According to r²SCAN+rVV10 on rev-vdW-DF2 geometries, an ordered monolayer of the thiol C11H25NS (R-SH → RS* + ½ H2, R = 11-aminoundecyl) on unmodified aluminum (111) (2-molecule cell, 4.15 molecules/nm²) (remark: not checked against measurements; a thicker slab binds a little more weakly) has a reaction energy per molecule (from the uncoated surface and the gas, negative if favourable) of -2.09 eV. At the BEEF-vdW on rev-vdW-DF2 geometries level, an ordered monolayer of the carboxylic acid C7H6O2 (R-COOH → RCOO* + ½ H2, R = phenyl) on bare tetragonal W2N(001), of the β-Mo2N type (3.64 molecules per nm², 2 per cell) (remark: not checked against measurements; the uncoated surface has a lower, rebuilt form; a carboxylate has bent over, and binds through its carbon too; a ring has leant over, and binds through its carbons) shows a reaction energy per molecule (from the uncoated surface and the gas, negative if favourable) of -2.57 eV. According to optB88-vdW on rev-vdW-DF2 geometries, an ordered monolayer of the thiol C4H10S (R-SH → RS* + ½ H2, R = butyl) on bare θ-TaN(0001), ending in Ta (5.38 molecules per nm², 2 per cell) (remark: not checked against measurements; the uncoated surface has a lower, rebuilt form) has a reaction energy per molecule (from the uncoated surface and the gas, negative if favourable) of -2.97 eV. According to r²SCAN+rVV10 on rev-vdW-DF2 geometries, an ordered monolayer of the amine C10H6F17N (R-NH2 → RNH2*, R = 1H,1H,2H,2H-perfluorodecyl) on bare tetragonal SrTiO3(001), TiO2-ended (1.65 molecules per nm², 1 per cell) (remark: not checked against measurements) has a reaction energy per molecule (from the uncoated surface and the gas, negative if favourable) of -2.41 eV. According to BEEF-vdW on rev-vdW-DF2 geometries, an ordered monolayer of the carboxylic acid C9H18O2 (R-COOH → RCOO* + ½ H2, R = octyl) on unmodified rhodium (111) (1-molecule cell, 4.02 molecules/nm²) (remark: not checked against measurements) has a reaction energy per molecule (from the uncoated surface and the gas, negative if favourable) of -1.07 eV and a work function of the uncoated surface of 5.35 eV. At the optB88-vdW on rev-vdW-DF2 geometries level, an ordered monolayer of the thiol C4H10S (R-SH → RS* + H*, R = butyl, H* on a surface anion) on uncoated beta-Ga₂O₃(010) (2-molecule cell, 2.91 molecules/nm²) (remark: not checked against measurements; the uncoated surface has a lower, rebuilt form) shows a reaction energy per molecule (from the uncoated surface and the gas, negative if favourable) of -2.72 eV. At the BEEF-vdW on rev-vdW-DF2 geometries level, an ordered monolayer of the carboxylic acid C12H22O2 (R-COOH → RCOO* + ½ H2, R = undec-10-enyl) on unmodified copper (100) (1-molecule cell, 3.94 molecules/nm²) (remark: not checked against measurements) shows a reaction energy per molecule (from the uncoated surface and the gas, negative if favourable) of -1.22 eV and a work function of the uncoated surface of 4.77 eV. According to optB88-vdW on rev-vdW-DF2 geometries, an ordered monolayer of the thiol C11H24OS (R-SH → RS* + ½ H2, R = 11-hydroxyundecyl) on unmodified silver (111) (2-molecule cell, 5.56 molecules/nm²) (remark: not checked against measurements; without the metal adatoms that real thiolates bind) has a reaction energy per molecule (from the uncoated surface and the gas, negative if favourable) of -2.04 eV. At the r²SCAN+rVV10 on rev-vdW-DF2 geometries level, an ordered monolayer of the aminosilane C10H16F9NSi (O-H* + R-SiMe2(NMe2) → O-SiMe2R* + HNMe2, R = 1H,1H,2H,2H-perfluorohexyl) on hydroxylated α-Al2O3(0001), with 15.3 bridging OH per nm² (3.41 molecules per nm², 2 per cell) (remark: not checked against measurements) shows a reaction energy per molecule (from the uncoated surface and the gas, negative if favourable) of 0.35 eV. According to BEEF-vdW on rev-vdW-DF2 geometries, an ordered monolayer of the aminosilane C22H49NSi (O-H* + R-SiMe2(NMe2) → O-SiMe2R* + HNMe2, R = octadecyl) on Si(111), with one OH on each top Si atom (2.61 molecules per nm², 1 per cell) (remark: not checked against measurements) has a reaction energy per molecule (from the uncoated surface and the gas, negative if favourable) of -1.68 eV. According to optB88-vdW on rev-vdW-DF2 geometries, an ordered monolayer of the phosphonic acid C12H27O3P (R-PO(OH)2 → RPO3H* + ½ H2, R = dodecyl) on unmodified titanium (0001) (2-molecule cell, 3.85 molecules/nm²) (remark: not checked against measurements; r2SCAN+rVV10's magnetism here may be an artefact; a packing that reacted further is lower, so the layer may not last; without spin, though the layer may be magnetic) has a reaction energy per molecule (from the uncoated surface and the gas, negative if favourable) of -5.27 eV. According to optB88-vdW on rev-vdW-DF2 geometries, an ordered monolayer of the phosphonic acid C4H11O3P (R-PO(OH)2 → RPO3H* + H*, R = butyl, H* on a surface anion) on pristine MgO(100) (1-molecule cell, 3.79 molecules/nm²) (remark: not checked against measurements) has a reaction energy per molecule (from the uncoated surface and the gas, negative if favourable) of -2.71 eV. At the optB88-vdW on rev-vdW-DF2 geometries level, an ordered monolayer of the thiol C6H5F9S (R-SH → RS* + H*, R = 1H,1H,2H,2H-perfluorohexyl, H* on a surface anion) on unmodified ZrO₂(1̄11) in the monoclinic phase (1-molecule cell, 2.25 molecules/nm²) (remark: not checked against measurements) shows a reaction energy per molecule (from the uncoated surface and the gas, negative if favourable) of -2.22 eV. At the BEEF-vdW on rev-vdW-DF2 geometries level, an ordered monolayer of the thiol C6H6S (R-SH → RS* + ½ H2, R = phenyl) on pristine TiC(100) (1-molecule cell, 3.57 molecules/nm²) (remark: not checked against measurements) shows a reaction energy per molecule (from the uncoated surface and the gas, negative if favourable) of -0.66 eV and a work function of the uncoated surface of 4.66 eV. According to BEEF-vdW on rev-vdW-DF2 geometries, an ordered monolayer of the carboxylic acid C5H10O2 (R-COOH → RCOO* + ½ H2, R = butyl) on unmodified ruthenium (101̄0) (2-molecule cell, 3.49 molecules/nm²) (remark: not checked against measurements) has a reaction energy per molecule (from the uncoated surface and the gas, negative if favourable) of -1.64 eV and a work function of the uncoated surface of 4.95 eV. At the rev-vdW-DF2 level, an ordered monolayer of the carboxylic acid C12H24O2 (R-COOH → RCOO* + ½ H2, R = undecyl) on bare Ir(111) (5.24 molecules per nm², 1 per cell) (remark: not checked against measurements; a thicker slab probably binds a little more strongly) shows a reaction energy per molecule (from the uncoated surface and the gas, negative if favourable) of -1.57 eV and a reaction energy per area (from the uncoated surface and the gas, negative if favourable) of -8.2 eV/nm². According to rev-vdW-DF2, an ordered monolayer of the alcohol C10H5F17O (R-OH → RO* + H*, R = 1H,1H,2H,2H-perfluorodecyl, H* on a surface anion) on bare w-ZnO(101̄0) (1-molecule cell, 2.98 molecules/nm²) (remark: not checked against measurements; protons moved, so the layer isn't quite the equation's product) has a reaction energy per molecule (from the uncoated surface and the gas, negative if favourable) of -1.98 eV and a reaction energy per area (from the uncoated surface and the gas, negative if favourable) of -5.9 eV/nm². According to r²SCAN+rVV10 on rev-vdW-DF2 geometries, an ordered monolayer of the carboxylic acid C13H26O2 (R-COOH → RCOO* + H*, R = dodecyl, H* on a surface anion) on pristine GaN(101̄0) (2-molecule cell, 4.06 molecules/nm²) (remark: not checked against measurements) has a reaction energy per molecule (from the uncoated surface and the gas, negative if favourable) of -4.21 eV. According to r²SCAN+rVV10 on rev-vdW-DF2 geometries, an ordered monolayer of the alkene C20H40 (C-H* + R-CH=CH2 → C-CH2CH2R*, R = octadecyl) on fully H-terminated diamond (111), i.e. one H atop each top-layer C (2-molecule cell, 5.21 molecules/nm²) (remark: not checked against measurements) has a reaction energy per molecule (from the uncoated surface and the gas, negative if favourable) of -1.91 eV. According to r²SCAN+rVV10 on rev-vdW-DF2 geometries, an ordered monolayer of the phosphonic acid C11H25O4P (R-PO(OH)2 → RPO3H* + H*, R = 11-hydroxyundecyl, H* on a surface anion) on pristine AlN(101̄0) (2-molecule cell, 4.32 molecules/nm²) (remark: not checked against measurements; protons moved, so the layer isn't quite the equation's product; the molecules pull a cation off the surface, and may etch it) has a reaction energy per molecule (from the uncoated surface and the gas, negative if favourable) of -6.87 eV. According to BEEF-vdW on rev-vdW-DF2 geometries, an ordered monolayer of the phosphonic acid C18H39O3P (R-PO(OH)2 → RPO3H* + ½ H2, R = octadecyl) on bare Pd(111) (3.81 molecules per nm², 1 per cell) (remark: not checked against measurements; r2SCAN+rVV10's magnetism here may be an artefact) has a reaction energy per molecule (from the uncoated surface and the gas, negative if favourable) of -1.58 eV and a work function of the uncoated surface of 5.46 eV. At the optB88-vdW on rev-vdW-DF2 geometries level, an ordered monolayer of the sulfonic acid C4H10O3S (R-SO3H → RSO3* + H*, R = butyl, H* on a surface anion) on pristine RuO₂(110) (1-molecule cell, 2.55 molecules/nm²) (remark: not checked against measurements; r2SCAN+rVV10's magnetism here may be an artefact; without spin, though the layer may be magnetic) shows a reaction energy per molecule (from the uncoated surface and the gas, negative if favourable) of -3.65 eV. According to BEEF-vdW on rev-vdW-DF2 geometries, an ordered monolayer of the thiol C7H8S (R-SH → RS* + ½ H2, R = benzyl) on bare Mo(110) (4.09 molecules per nm², 2 per cell) (remark: not checked against measurements) has a reaction energy per molecule (from the uncoated surface and the gas, negative if favourable) of -2.45 eV and a work function of the uncoated surface of 4.80 eV. At the r²SCAN+rVV10 on rev-vdW-DF2 geometries level, an ordered monolayer of the aminosilane C16H37NSi (O-H* + R-SiMe2(NMe2) → O-SiMe2R* + HNMe2, R = dodecyl) on hydroxylated rutile SnO2(110), with 4.7 terminal OH and 4.7 bridging OH per nm² (1-molecule cell, 2.33 molecules/nm²) (remark: not checked against measurements; sensitive to the slab's thickness) shows a reaction energy per molecule (from the uncoated surface and the gas, negative if favourable) of -1.55 eV. According to rev-vdW-DF2, an ordered monolayer of the phosphonic acid C4H11O3P (R-PO(OH)2 → RPO3* + H2, R = butyl) on bare NiAl(110) (4.33 molecules per nm², 1 per cell) (remark: not checked against measurements) has a reaction energy per molecule (from the uncoated surface and the gas, negative if favourable) of -2.43 eV, a reaction energy per area (from the uncoated surface and the gas, negative if favourable) of -10.5 eV/nm² and a work function of the uncoated surface of 4.97 eV. According to rev-vdW-DF2, an ordered monolayer of the carboxylic acid C8H8O2 (R-COOH → RCOO* + H*, R = benzyl, H* on a surface anion) on pristine Cu₂O(111) (3-molecule cell, 4.84 molecules/nm²) (remark: not checked against measurements; a non-stoichiometric surface may be more stable; not every molecule is bonded to the surface; protons moved, so the layer isn't quite the equation's product; includes a rearrangement of the surface) has a reaction energy per molecule (from the uncoated surface and the gas, negative if favourable) of -1.64 eV and a reaction energy per area (from the uncoated surface and the gas, negative if favourable) of -7.9 eV/nm². According to BEEF-vdW on rev-vdW-DF2 geometries, an ordered monolayer of the phosphonic acid C7H9O3P (R-PO(OH)2 → RPO3H* + H*, R = benzyl, H* on a surface anion) on anatase-type TiO₂ with a clean exposed (101) plane (2-molecule cell, 3.45 molecules/nm²) (remark: not checked against measurements) has a reaction energy per molecule (from the uncoated surface and the gas, negative if favourable) of -1.95 eV. At the BEEF-vdW on rev-vdW-DF2 geometries level, an ordered monolayer of the alcohol C10H5F17O (R-OH → RO* + ½ H2, R = 1H,1H,2H,2H-perfluorodecyl) on unmodified tantalum (110) (1-molecule cell, 2.61 molecules/nm²) (remark: not checked against measurements) shows a reaction energy per molecule (from the uncoated surface and the gas, negative if favourable) of -2.79 eV and a work function of the uncoated surface of 5.01 eV. At the r²SCAN+rVV10 on rev-vdW-DF2 geometries level, an ordered monolayer of the thiol C12H26S (R-SH → RS* + ½ H2, R = dodecyl) on bare WC(0001), ending in W (1-molecule cell, 4.55 molecules/nm²) (remark: not checked against measurements) shows a reaction energy per molecule (from the uncoated surface and the gas, negative if favourable) of -3.59 eV and a work function of the uncoated surface of 5.15 eV. According to BEEF-vdW on rev-vdW-DF2 geometries, an ordered monolayer of the alcohol C10H5F17O (R-OH → RO* + ½ H2, R = 1H,1H,2H,2H-perfluorodecyl) on bare W(110) (2.36 molecules per nm², 1 per cell) (remark: not checked against measurements) has a reaction energy per molecule (from the uncoated surface and the gas, negative if favourable) of -2.10 eV and a work function of the uncoated surface of 5.05 eV. According to rev-vdW-DF2, an ordered monolayer of the alcohol C18H38O (R-OH → RO* + ½ H2, R = octadecyl) on bare TiN(100) (4.48 molecules per nm², 2 per cell) (remark: not checked against measurements) has a reaction energy per molecule (from the uncoated surface and the gas, negative if favourable) of -2.75 eV, a reaction energy per area (from the uncoated surface and the gas, negative if favourable) of -12.4 eV/nm² and a work function of the uncoated surface of 3.19 eV. At the r²SCAN+rVV10 on rev-vdW-DF2 geometries level, an ordered monolayer of the phosphonic acid C6H7O3P (R-PO(OH)2 → RPO3H* + ½ H2, R = phenyl) on bare CoSi2(111), ending in a Si-Co-Si trilayer (2-molecule cell, 4.1 molecules/nm²) (remark: not checked against measurements; a proton has passed between the heads, so the equation gives their average form; includes a rearrangement of the surface) shows a reaction energy per molecule (from the uncoated surface and the gas, negative if favourable) of -2.73 eV.